Simulation summary

Formula	Case	Theory	Remark	Solution energy per Ce, taking up fluorite CeO₂ and giving off monoclinic HfO₂ [eV per Ce]	Change in vacuum-level discontinuity on dopant incorporation (surface near the dopants minus remote surface) [eV]
substrate-free Hf₀.₅Zr₀.₅O₂ film 6 cation layers thick, cut parallel to the (-111) plane of the monoclinic P21/c crystal	Hf and Zr in alternate planes, bare, doped with 1 Ce for Hf per 44 Å² cell, dopants in the outermost cation layer	r2SCAN+rVV10	not checked against measurements	-0.171	-0.43